DFT results

Crystal	Symmetry	measured	Theory	Result
NiPdAuIn	No. 47	-	r2SCAN	enthalpy of formation -0.3 eV/atom
V$_{2}$Zn	No. 69	-	r2SCAN	wavelength of the dip in R(λ) 440 nm; reflectance at the dip 52 %
FeTe$_{2}$O$_{5}$Br	No. 14	ordered moment 4.02 μB (single crystal, for Fe, amplitude of incommensurate modulated moment, combined 1.8 K and 5 K data, neutron diffraction)	HSE06	magnitude of the largest Fe magnetic moment within atomic spheres 3.98 μB; magnitude of the largest O magnetic moment within atomic spheres 0.14 μB
CsTl$_{5}$Br$_{6}$	No. 12	-	r2SCAN+rVV10	hole mass 10° off [101] 0.65 m₀; hole mass 10° off [10−1] 0.90 m₀; hole effective mass along the b axis 1.4 m₀
BaCd2S3	Cmc21	-	r2SCAN+SOC	spin splitting ΔE$_{VB}$ 0.00 meV; valence-band spin-splitting constant 0.06 eV Å; SOC-induced conduction-band spin splitting 0.00 meV
NiPd$_{5}$	No. 123	-	r2SCAN	site-projected magnetic moment of Ni 1.11 μB
V$_{4}$Mo$_{3}$Pt	No. 123	-	r2SCAN	number of electrons in occupied 3d states per V atom 3.8; occupied V 3d band center relative to the Fermi level -2.09 eV; number of electrons in occupied 4d states per Mo atom 5.4; occupied Mo 4d band center relative to the Fermi level -2.44 eV; number of electrons in occupied 5d states per Pt atom 8.7; occupied Pt 5d band center relative to the Fermi level -4.79 eV
YFe$_{2}$B$_{2}$	No. 2	-	r2SCAN	EFG V$_{zz}$ (Y) -6.56 ×10²¹ V/m²; Y-site field-gradient asymmetry parameter 0.99